Q: What does r2SCAN give for Y₂C₃N₆ (space group R-3c, #167)?
A: The atomic volume is 16.2 Å³/atom.